Sc2ZrPd3 [P4/mmm]; r²SCAN-L; density of electronic states g(E) within roughly 0.2 eV on either side of the Fermi level 0.884 states/eV per atom
Zr2Ru3PdSi3 (zirconium ruthenium palladium silicide) [Amm2, orthorhombic], (110) surface plane, 5.3 Å thick film; r²SCAN+SOC; density of electronic states g(E) within roughly 0.2 eV on either side of the Fermi level 0.534 states/eV per atom
ZrVTe4 [P2/m]; HSE06+D3(BJ) (remark: doubtful); density of electronic states g(E) within roughly 0.2 eV on either side of the Fermi level 0.291 states/eV per atom
intermetallic Au2Al(001) surface [I4_1/amd, tetragonal], 17.1 Å thick film; LDA; density of electronic states g(E) within roughly 0.2 eV on either side of the Fermi level 0.299 states/eV per atom
Ir3Co [Imm2], (100) surface, 8.1 Å film; r2SCAN; density of electronic states g(E) within roughly 0.2 eV on either side of the Fermi level 1.092 states/eV per atom; spin polarization ratio near the Fermi energy -23.99 %; largest atomic spin magnetic moment 2.239 Bohr magnetons
intermetallic PdAuIn2(10-10) surface [P-3m1, trigonal], 3.6 Å thick film; r2SCAN (remark: doubtful); density of electronic states g(E) within roughly 0.2 eV on either side of the Fermi level 0.471 states/eV per atom
La2AlSi (lanthanum aluminum silicide) [Pmc2_1, orthorhombic]; LDA; density of electronic states g(E) within roughly 0.2 eV on either side of the Fermi level 1.004 states/eV per atom
Hf3PTe3(010) surface [P2_1/m, monoclinic], 5.7 Å thick film; PBEsol; density of electronic states g(E) within roughly 0.2 eV on either side of the Fermi level 0.392 states/eV per atom
Mg3ZnAl3Ge2 [P-62m], (10-10) surface, 17.5 Å film; LDA; density of electronic states g(E) within roughly 0.2 eV on either side of the Fermi level 0.296 states/eV per atom
Ta3W2C5 (tantalum tungsten carbide) [Immm, orthorhombic]; PBEsol; density of electronic states g(E) within roughly 0.2 eV on either side of the Fermi level 0.365 states/eV per atom; Hill-averaged shear modulus GH 207.2 GPa; VRH Young's modulus 522.2 GPa; VRH Poisson's ratio 0.260; vL (polycrystal) 6.498 km s⁻¹; S-wave velocity of the polycrystalline material 3.700 km s⁻¹
ScMnGe (scandium manganese germanide) [P4/nmm, tetragonal], (001) surface plane, 6.7 Å thick film; LDA; density of electronic states g(E) within roughly 0.2 eV on either side of the Fermi level 0.397 states/eV per atom; spin polarization ratio near the Fermi energy -64.53 %; largest atomic spin magnetic moment 2.201 Bohr magnetons
FeSn, (10-11) film, about 8 Å thick, with Pb for the outermost Sn; PBEsol; density of electronic states g(E) within roughly 0.2 eV on either side of the Fermi level 0.939 states/eV per atom; spin polarization ratio near the Fermi energy -38.45 %; largest atomic spin magnetic moment 2.380 Bohr magnetons